Computed values

[r2SCAN+rVV10//rev-vdW-DF2] conversion of adsorbed MoO2(NH3)Br to adsorbed MoO2(HBr)(NH2) on Mo/N-terminated β-Mo2N(001) (remark: the same calculation in rev-vdW-DF2 missed its lab check; only an estimate, as no saddle converged): activation barrier relative to the adsorbed reactant = 4.19 eV
[r2SCAN+rVV10//rev-vdW-DF2] reaction Al(acac)(CH3)* → Al(CH3)* + acac* on Ru(10-15), acac: acetylacetonate (remark: the same calculation in rev-vdW-DF2 missed its lab check; the saddle is mainly another motion than the bond's breaking): activation barrier relative to the adsorbed reactant = 1.12 eV